DFT results

clean (110) facet of W, reaction [C4H9S]* + Hf(OtBu)4 → OtBu* + [C4H9S]Hf(OtBu)3 (Hf(OtBu)4 = tetrakis(tert-butoxo)hafnium) at a full inhibitor layer of butanethiol (bound by BuSH → C4H9S* + ½ H2; 6.1 per nm²), in-plane cell area 1.48 nm², pressure of the gas 10 Pa; transition-state theory on r²SCAN+rVV10 (remark: not checked against measurements; a surface atom is drawn up, over an unknown barrier; an inhibitor lifts off the surface, over an unknown barrier; from a constrained structure, not a true saddle; the final products' energy is unknown; with estimated vibrations); common logarithm of the net per-site reaction rate in s⁻¹ at 150 °C, competition from other reactions ignored: -105.1; common logarithm of the net per-site reaction rate in s⁻¹ at 250 °C, competition from other reactions ignored: -86.4; common logarithm of the net per-site reaction rate in s⁻¹ at 350 °C, competition from other reactions ignored: -73.7
a-SiO2 (4.1 OH/nm²), reaction O-[C3H9Si]* + Ru(acac)2(CO)2 → O-Ru(acac)(CO)2* + [C3H9Si]acac (Ru(acac)2(CO)2 = bis(acetylacetonato)dicarbonylruthenium) at a full inhibitor layer of (dimethylamino)trimethylsilane (bound by SiMe3(NMe2) + H* → SiC3H9* + C2H7N; 2.8 per nm²), less one molecule per cell,, in-plane cell area 1.45 nm², pressure of the gas 10 Pa; transition-state theory on HSE06-D3(BJ)//r²SCAN+rVV10 (remark: not checked against measurements; a higher saddle may lie on the way; crowded by its periodic images; one patch of a glass that a learned potential made; the slab has a lower form; with estimated vibrations); common logarithm of the net per-site reaction rate in s⁻¹ at 150 °C, competition from other reactions ignored: -33.3; common logarithm of the net per-site reaction rate in s⁻¹ at 350 °C, competition from other reactions ignored: -23.8
clean (0001) facet of Ru, reaction AlEt3 → AlEt2* + Et* (AlEt3 = triethylaluminium) at a full inhibitor layer of butanethiol (bound by BuSH → C4H9S* + ½ H2; 5.7 per nm²), in-plane cell area 1.57 nm², pressure of the gas 10 Pa; transition-state theory on r²SCAN+rVV10 (remark: not checked against measurements; from a constrained structure, not a true saddle; the final products' energy is unknown; the inhibitors move aside, over an unknown barrier; with estimated vibrations); common logarithm of the net per-site reaction rate in s⁻¹ at 150 °C, competition from other reactions ignored: -37.3; common logarithm of the net per-site reaction rate in s⁻¹ at 250 °C, competition from other reactions ignored: -30.7; common logarithm of the net per-site reaction rate in s⁻¹ at 350 °C, competition from other reactions ignored: -26.2
clean TiN(100), reaction [C6H4N3]* + Mo(CO)6 → [C6H4N3]Mo(CO)5* + CO at a full inhibitor layer of benzotriazole (bound by benzotriazole → C6H4N3* + ½ H2; 5.0 per nm²), less one molecule per cell,, in-plane cell area 1.78 nm², pressure of the gas 10 Pa; transition-state theory on rev-vdW-DF2//r²SCAN+rVV10 (remark: not checked against measurements; from a constrained structure, not a true saddle; the final products' energy is unknown; with estimated vibrations); common logarithm of the net per-site reaction rate in s⁻¹ at 150 °C, competition from other reactions ignored: -53.2; common logarithm of the net per-site reaction rate in s⁻¹ at 250 °C, competition from other reactions ignored: -43.4; common logarithm of the net per-site reaction rate in s⁻¹ at 350 °C, competition from other reactions ignored: -36.7
wurtzite CoO(0001) with 5.7 bridging OH per nm² (a model of cobalt's native oxide), reaction MoO2Cl2 → MoO2Cl* + Cl* at a full inhibitor layer of butylphosphonic acid (bound by BuPO3H2 → PC4H10O3* + H*; 2.8 per nm²), less one molecule per cell,, 1.40 nm² cell, gas at 10 Pa; transition-state theory on rev-vdW-DF2//r²SCAN+rVV10 (remark: not checked against measurements; the inhibitors move aside, over an unknown barrier; the product can fall back, so it assumes a further step that takes 1 s; this method nearly closes the oxide's gap; with estimated vibrations); common logarithm of the net per-site reaction rate in s⁻¹ at 250 °C, competition from other reactions ignored: 3.8; common logarithm of the net per-site reaction rate in s⁻¹ at 400 °C, competition from other reactions ignored: 2.7; common logarithm of the net per-site reaction rate in s⁻¹ at 550 °C, competition from other reactions ignored: 0.0
a-HfO2 (6.7 OH/nm²), reaction [C4H9S]* + ZrCl4 → Cl* + [C4H9S]ZrCl3 at a full inhibitor layer of butanethiol (bound by BuSH + OH* → C4H9S* + H2O; 3.3 per nm²), less one molecule per cell,, in-plane cell area 1.19 nm², pressure of the gas 10 Pa; transition-state theory on r²SCAN+rVV10 (remark: not checked against measurements; from a constrained structure, not a true saddle; one patch of a glass that a learned potential made; the separated products may be too high; with estimated vibrations); common logarithm of the net per-site reaction rate in s⁻¹ at 150 °C, competition from other reactions ignored: -4.4; common logarithm of the net per-site reaction rate in s⁻¹ at 250 °C, competition from other reactions ignored: 0.6; common logarithm of the net per-site reaction rate in s⁻¹ at 350 °C, competition from other reactions ignored: 2.7
non-crystalline Si3N4 with 4.3 surface NH2 and 4.3 surface NH per square nanometer, reaction N-H* + MoCp2H2 → N-MoH2(C5H5)* + CpH (MoCp2H2 = bis(cyclopentadienyl)dihydridomolybdenum) at a full inhibitor layer of acetic acid (bound by AcOH + NH2* → C2H3O2* + NH3; 4.3 per nm²), less one molecule per cell,, in-plane cell area 1.16 nm², pressure of the gas 10 Pa; transition-state theory on optB88-vdW//r²SCAN+rVV10 (remark: not checked against measurements; its edge-sharing tetrahedra may be unusually reactive; one patch of a glass that a learned potential made; the slab has a lower form; with estimated vibrations); common logarithm of the net per-site reaction rate in s⁻¹ at 150 °C, competition from other reactions ignored: -29.9; common logarithm of the net per-site reaction rate in s⁻¹ at 250 °C, competition from other reactions ignored: -24.5; common logarithm of the net per-site reaction rate in s⁻¹ at 350 °C, competition from other reactions ignored: -20.8
clean (111) facet of Cu, reaction SiH3(NSi2H6) → SiH2(NSi2H6)* + H* at a full inhibitor layer of butanethiol (bound by BuSH → C4H9S* + ½ H2; 6.1 per nm²), in-plane cell area 1.48 nm², pressure of the gas 10 Pa; transition-state theory on r²SCAN+rVV10 (remark: not checked against measurements; a surface atom is drawn up, over an unknown barrier; from a constrained structure, not a true saddle; the final products' energy is unknown; with estimated vibrations); common logarithm of the net per-site reaction rate in s⁻¹ at 150 °C, competition from other reactions ignored: -35.9; common logarithm of the net per-site reaction rate in s⁻¹ at 250 °C, competition from other reactions ignored: -29.5; common logarithm of the net per-site reaction rate in s⁻¹ at 350 °C, competition from other reactions ignored: -25.0
clean (110) facet of Mo, reaction [C4H9S]* + Si(NCO)4 → NCO* + [C4H9S]Si(NCO)3 at a full inhibitor layer of butanethiol (bound by BuSH → C4H9S* + ½ H2; 5.9 per nm²), less one molecule per cell,, in-plane cell area 1.54 nm², pressure of the gas 10 Pa; transition-state theory on rev-vdW-DF2//r²SCAN+rVV10 (remark: not checked against measurements; from a constrained structure, not a true saddle; the separated products may be too high; the top may be a constrained point on the way into the layer; with estimated vibrations); common logarithm of the net per-site reaction rate in s⁻¹ at 150 °C, competition from other reactions ignored: -18.4; common logarithm of the net per-site reaction rate in s⁻¹ at 250 °C, competition from other reactions ignored: -16.1; common logarithm of the net per-site reaction rate in s⁻¹ at 350 °C, competition from other reactions ignored: -14.5
H/Si(110) (1 H on each first-layer Si), reaction Si3H8 → SiH(SiH3)2* + H* (opening one of the surface's Si-Si bonds), in-plane cell area 1.25 nm², pressure of the gas 10 Pa; transition-state theory on HSE06-D3(BJ)//r²SCAN+rVV10 (remark: r2SCAN+rVV10 missed its lab check on sticking probabilities; the product can fall back, so it assumes a further step that takes 1 s; with estimated vibrations); common logarithm of the net per-site reaction rate in s⁻¹ at 150 °C, competition from other reactions ignored: -24.0; common logarithm of the net per-site reaction rate in s⁻¹ at 250 °C, competition from other reactions ignored: -19.4; common logarithm of the net per-site reaction rate in s⁻¹ at 350 °C, competition from other reactions ignored: -16.9; common logarithm of the net per-site reaction rate in s⁻¹ at 450 °C, competition from other reactions ignored: -16.3
CoSi2(111) terminating in a Si-Co-Si sandwich layer, without adsorbates, reaction Hf(NMe2)4 → Hf(NMe2)3* + NMe2* (Hf(NMe2)4 = tetrakis(dimethylamido)hafnium) at a full inhibitor layer of aniline (bound by aniline → C6H6N* + H*; 3.6 per nm²), less one molecule per cell,, in-plane cell area 1.10 nm², pressure of the gas 10 Pa; transition-state theory on rev-vdW-DF2//r²SCAN+rVV10 (remark: not checked against measurements; from a constrained structure, not a true saddle; the product can fall back, so it assumes a further step that takes 1 s; with estimated vibrations); common logarithm of the net per-site reaction rate in s⁻¹ at 150 °C, competition from other reactions ignored: -41.5; common logarithm of the net per-site reaction rate in s⁻¹ at 250 °C, competition from other reactions ignored: -37.6; common logarithm of the net per-site reaction rate in s⁻¹ at 350 °C, competition from other reactions ignored: -35.0
disordered RuO2 layer on Ru(0001), with 3.8 OH per nm² (a model of ruthenium's native oxide), reaction [C4H11O3P]* + Ru(tmm)(CO)3 → [C4H11O3P]Ru(tmm)(CO)2* + CO (Ru(tmm)(CO)3 = tricarbonyl(trimethylenemethane)ruthenium) at a full inhibitor layer of butylphosphonic acid (bound by BuPO3H2 + OH* → PC4H10O3* + H2O; 3.8 per nm²), less one molecule per cell,, 1.57 nm² cell, gas at 10 Pa; transition-state theory on r²SCAN+rVV10 (remark: not checked against measurements; an unconfirmed saddle; its electronic state is in doubt; one patch of a glass that a learned potential made; the reference layer relaxed to a lower form; the separated products may be too high; with estimated vibrations); common logarithm of the net per-site reaction rate in s⁻¹ at 150 °C, competition from other reactions ignored: -15.6; common logarithm of the net per-site reaction rate in s⁻¹ at 250 °C, competition from other reactions ignored: -12.9; common logarithm of the net per-site reaction rate in s⁻¹ at 350 °C, competition from other reactions ignored: -11.0
clean TiSi2(001) with the C54 structure, reaction Ru(C6H6)(chd) → C12H13Ru* + H* (by C-H scission; Ru(C6H6)(chd) = (benzene)(1,3-cyclohexadiene)ruthenium), in-plane cell area 1.57 nm², pressure of the gas 10 Pa; transition-state theory on rev-vdW-DF2//r²SCAN+rVV10 (remark: this method missed its lab check on sticking probabilities; a higher saddle may lie on the way; assumes that the H is carried off; the adsorbed molecule has a nearly broken bond; the slab has a lower form); common logarithm of the net per-site reaction rate in s⁻¹ at 150 °C, competition from other reactions ignored: 4.2; common logarithm of the net per-site reaction rate in s⁻¹ at 250 °C, competition from other reactions ignored: 4.2; common logarithm of the net per-site reaction rate in s⁻¹ at 350 °C, competition from other reactions ignored: 4.1; common logarithm of the net per-site reaction rate in s⁻¹ at 450 °C, competition from other reactions ignored: 4.1
amorphous WO3 with 4.1 OH/nm² (model of the native oxide on W), reaction MoCl5 → MoCl4* + Cl* at a full inhibitor layer of ethanol (bound by EtOH + OH* → C2H5O* + H2O; 3.4 per nm²), in-plane cell area 1.46 nm², pressure of the gas 10 Pa; transition-state theory on rev-vdW-DF2//r²SCAN+rVV10 (remark: not checked against measurements; one patch of a glass that a learned potential made; the product can fall back, so it assumes a further step that takes 1 s; with estimated vibrations); common logarithm of the net per-site reaction rate in s⁻¹ at 250 °C, competition from other reactions ignored: -4.7; common logarithm of the net per-site reaction rate in s⁻¹ at 400 °C, competition from other reactions ignored: -6.6; common logarithm of the net per-site reaction rate in s⁻¹ at 550 °C, competition from other reactions ignored: -7.9
amorphous MoO3 with 4.1 OH per nm² (a model of molybdenum's native oxide), reaction O-H* + MoO2Cl2 → O-MoO2Cl* + HCl at a full inhibitor layer of ethanol (bound by EtOH + OH* → C2H5O* + H2O; 3.4 per nm²), 1.46 nm² cell, gas at 10 Pa; transition-state theory on ωB97M-V//r²SCAN+rVV10 (remark: not checked against measurements; from a constrained structure, not a true saddle; one patch of a glass that a learned potential made; the separated products may be too high; with estimated vibrations); common logarithm of the net per-site reaction rate in s⁻¹ at 250 °C, competition from other reactions ignored: -4.6; common logarithm of the net per-site reaction rate in s⁻¹ at 400 °C, competition from other reactions ignored: -3.8; common logarithm of the net per-site reaction rate in s⁻¹ at 550 °C, competition from other reactions ignored: -3.3
amorphous Ta2O5 with 4.7 OH per nm², carrying the product of Ru(PhEt)(Et-chd) → RuC8H12* + C8H10* (and then C8H10 leaves to the gas), reaction Ru(Et-chd)* + H2 → RuH(Et-chd·H)*, in-plane cell area 1.27 nm², pressure of the gas 10 Pa; transition-state theory on rev-vdW-DF2//r²SCAN+rVV10 (remark: not checked against measurements; a barrierless path may exist; a lower path may exist; includes a rearrangement of the surface; one patch of a glass that a learned potential made; the path runs on past a lower product; the precursor's own reaction is doubtful; the product can fall back, so it assumes a further step that takes 1 s; the slab has a lower form; with estimated vibrations); common logarithm of the net per-site reaction rate in s⁻¹ at 150 °C, competition from other reactions ignored: -18.7; common logarithm of the net per-site reaction rate in s⁻¹ at 250 °C, competition from other reactions ignored: -17.3; common logarithm of the net per-site reaction rate in s⁻¹ at 350 °C, competition from other reactions ignored: -16.4; common logarithm of the net per-site reaction rate in s⁻¹ at 450 °C, competition from other reactions ignored: -15.7